First-principles data

Calculations on the reaction Ir(MeCp)(chd)* → Ir(MeCp)* + chd* on Ir(111) precovered with 3.7 NH per nm² (1.61 nm² cell, chd: 1,3-cyclohexadiene) with harmonic transition-state theory on RPBE//rev-vdW-DF2 (remark: the layer has a lower arrangement that the search missed; the search may have missed a lower arrangement of the layer; the path may rise further; only an estimate, as no saddle converged; may be too fast, as any rise to the separated fragments isn't counted; the reactant is unbound in this method, so this means little) yield a log10 of the forward rate constant in s⁻¹ (200 °C) of -1.2, a log10 of the forward rate constant in s⁻¹ (300 °C) of 1.3 and a log10 of the forward rate constant in s⁻¹ (400 °C) of 3.1. Calculations on a complex of a Zn-on-Al substitution and a Zn-on-Al substitution in wurtzite aluminum nitride (charge 0, spin 1, about Cs symmetry, nucleus: Al with 4 N at 1.87 to 1.90 Å, 2.91 Å from the atom with the most spin) with r2SCAN on HSE06 geometries (remark: sensitive to the k-mesh) yield a quadrupole coupling eQVzz/h of ²⁷Al of 4.01 MHz and a net spin on the atom (in its Voronoi cell) of -0.004 electrons.